DFT results

| formula | symmetry | functional | K0 [GPa] |
|---|---|---|---|
| Fe2Co13 | P-1 | DFT-r2SCAN | 205 |